DFT results

compound & system & method & remark & Ga 1s binding energy shift in the initial-state approximation, relative to the Ga mean in the pristine film [eV] & Ga 1s binding energy shift without final-state effects, relative to the same atom in the absence of the defect [eV] \\
\hline
Ga2O3 (amorphous) & Ga atom (bonded to 6 O; 3.31 Å from the defect) at an O vacancy holding one H (charge -1; as H on metal; the missing O was bonded to 3 Ga; nearest metals Ga at 1.1 Å, Ga at 1.6 Å, Ga at 2.5 Å, Ga at 3.1 Å and Ga at 3.4 Å) & r2SCAN & not checked against measurements; a learned potential made the glass; metals trap two of the electrons, and in HSE06 such forms are almost never as stable as charge +1; without the cell's charged background, about 0.2 eV higher per unit of positive charge; with the core hole its sign may differ & -0.34 & 0.17 \\
low-density a-InGaZnO4 model with ρ = 4.75 g·cm⁻³ & Ga atom (bonded to 4 O; 2.68 Å from the defect) at interstitial H (charge +1; as a hydroxyl; nearest metals Ga at 2.5 Å, Ga at 2.7 Å, In at 2.8 Å, Ga at 3.3 Å and Ga at 3.9 Å) & r2SCAN & not checked against measurements; a learned potential made the glass; includes a lasting rearrangement of the glass; without the cell's charged background, about 0.2 eV higher per unit of positive charge; with the core hole its sign may differ & 0.54 & -0.07 \\
non-crystalline In–Ga–Zn oxide with [In]:[Ga]:[Zn] = 1:3:2 & Ga atom (bonded to 4 O; 3.09 Å from the defect) at interstitial H (charge -1; as H on metal; nearest metals Zn at 1.6 Å, In at 2.1 Å, Ga at 2.4 Å, Ga at 3.1 Å and Ga at 3.2 Å) & r2SCAN & not checked against measurements; a learned potential made the glass; usually not the lowest form at this charge; includes a lasting rearrangement of the glass; without the cell's charged background, about 0.2 eV higher per unit of positive charge; with the core hole its sign may differ & 0.09 & 0.00 \\
amorphous In-Ga oxide (In:Ga = 1:2) & Ga atom (bonded to 5 O; 3.78 Å from the defect) at an O vacancy holding two H (charge +2; as one H on metal and a hydroxyl; the missing O was bonded to 4 Ga; nearest metals Ga at 1.8 Å, Ga at 2.0 Å, Ga at 2.2 Å, Ga at 2.2 Å and Ga at 3.3 Å) & r2SCAN & not checked against measurements; a learned potential made the glass; without the cell's charged background, about 0.2 eV higher per unit of positive charge; with the core hole its sign may differ & 0.01 & 0.02 \\
amorphous In-Ga-O with In:Ga = 1:1 & Ga atom (bonded to 4 O; 3.84 Å from the defect) at an O vacancy (charge 0; the missing O was bonded to 1 In and 2 Ga; nearest metals Ga at 1.7 Å, Ga at 1.7 Å, In at 2.5 Å, In at 2.9 Å and Ga at 3.2 Å) & r2SCAN & not checked against measurements; a learned potential made the glass; with the core hole its sign may differ & 0.21 & -0.24 \\
amorphous In-Ga-O with In:Ga = 3:1 & Ga atom (bonded to 4 O; 2.46 Å from the defect) at interstitial H (charge -1; as a hydroxyl; nearest metals Ga at 2.5 Å, Ga at 2.5 Å, In at 2.5 Å, In at 2.6 Å and In at 2.7 Å) & r2SCAN & not checked against measurements; a learned potential made the glass; metals trap two of the electrons, and in HSE06 such forms are almost never as stable as charge +1; without the cell's charged background, about 0.2 eV higher per unit of positive charge; with the core hole its sign may differ & 0.16 & -0.07 \\